With r2SCAN, we obtain for aluminum-doped 4H-SiC with a doping concentration of 10^20.3 cm⁻³, grown at 2200 °C and anion share 0.9 a base-10 logarithm of the hole concentration per cm³ of 20.11, a log₁₀ of the concentration of compensating charges in cm⁻³ of 16.19 and a μ − μ_sat of -0.344 eV. Calculations on Co₂PtCu intermetallic [#164] with DFT-r2SCAN yield an average volume per atom of 12.2 Å³/atom.